Simulation summary

[HSE] Ba4MgAg2 (space group No. 194), gold atom occupying a silver lattice site, on 1 of 12 sublattice sites: density of states within about 0.4 eV of the Fermi energy = 0.826 states/eV per atom
[DFT-LDA] Sc4Te4Se (space group No. 12), iodine atom occupying a tellurium lattice site (5-fold site), on 1 of 12 sublattice sites: density of states within about 0.4 eV of the Fermi energy = 0.498 states/eV per atom